Calculated properties

With PET-OMat-S (machine-learned potential), we obtain for Fe2 Mn2 Ni1 Pd1 Pt2 [C2/m] a mixing enthalpy with respect to C2/m Fe2Pt2PdNi3 and C2/m Fe2Pt2PdMn3 of -48.90 meV/atom.